Q: What does r²SCAN give for Ir4Rh2Co2Al7Ga (R-3m) (far pair) (remark: doubtful: the cell, or its vacuum, may be too small for this result)?
A: The binding energy Eb of the defect pair (negative for attraction) is 0.007 eV.

Task: estimate the r²SCAN+SOC result for Ru_Ir in V6IrAl (Pm-3) (1 in 4).
Answer: density of electronic states g(E) within roughly 0.4 eV on either side of the Fermi level 0.857 states/eV per atom

Q: What does SG4 give for Pt substituting for Rh in Ba2RuRhGe2 (P-4m2) (1 in 4)?
A: The density of electronic states g(E) within roughly 0.4 eV on either side of the Fermi level is 0.599 states/eV per atom.

Task: estimate the HSE06 result for Cd2OS (I-42d).
Answer: average volume per atom 20.5 Å³ per atom

Q: What does WC give for Ta_Nb (site 2 of 2) in HfNb2Mo3N6 (P312) (1 in 6) (remark: doubtful: it includes the strain energy of another functional's geometry)?
A: The energy of substitution is 0.09 eV.

Q: What does LDA give for Bi substituting for Te in HgGa2Se2Te2 (C2) (1 in 10)?
A: The calculated maximum gap around the Fermi energy is 0.358 eV and the calculated occupied-unoccupied gap is 0.000 eV.

Task: estimate the rev-vdW-DF2 result for the (11-20) face of BaRh2Zn (R3m) (10.9 Å film).
Answer: density of electronic states g(E) within roughly 0.2 eV on either side of the Fermi level 1.124 states/eV per atom

Q: What does GGA-PBEsol give for Re substituting for Zn (site 2 of 2) in Zn3V2O8 (Cmce) (1 in 6)?
A: The total spin moment per cell is 1 Bohr magnetons and the maximum spin magnetic moment on a single atom is 0.665 Bohr magnetons.

Q: What does vdW-DF give for Re_Mg in MgO2 (Pa-3) (1 in 8) (remark: doubtful: it includes the strain energy of another functional's geometry)?
A: The energy of substitution is 2.10 eV.

Task: estimate the HSE06 result for MgLuNO (P4/mmm).
Answer: unit-cell parameter a 3.273 Å, c 4.461 Å, ρ 7.969 g cm⁻³, average nearest-neighbor distance 2.230 Å and average bond length from Lu to its 6 closest atoms 2.286 Å

Task: estimate the SCAN+rVV10 result for Ir2AgPt3Ni2Al8 (Amm2).
Answer: calculated band gap 0.00 eV

Q: What does optB88-vdW give for Co_Ag in AgZn2GaO4 (I-42m) (1 in 4) (remark: doubtful: the moment doesn't fit the electron count, so bands are partly filled on this k-mesh)?
A: The total spin moment per cell is 2.653 Bohr magnetons and the maximum spin magnetic moment on a single atom is 2.398 Bohr magnetons.

Task: estimate the r²SCANh result for K2Rb3AuO2Te (Pmm2).
Answer: average volume per atom 32.2 Å³ per atom

Task: estimate the HSE06 result for V_Sn^{×} (site 2 of 3) in Sr2InRh3Sn4 (P-4m2) (30-atom cell, from the pure elements) (remark: doubtful: it includes the strain energy of another functional's geometry).
Answer: defect formation enthalpy ΔHf 2.44 eV

Q: What does r²SCAN+SOC give for Ta substituting for W in Ra2ScWO6 (Fm-3m) (1 in 4)?
A: The density of electronic states g(E) within roughly 0.4 eV on either side of the Fermi level is 0.274 states/eV per atom.

Task: estimate the vdW-DF3-opt2 result for Cu2ZnGeTe2Se2 (Fmm2).
Answer: density of electronic states g(E) within roughly 0.4 eV on either side of the Fermi level 0.191 states/eV per atom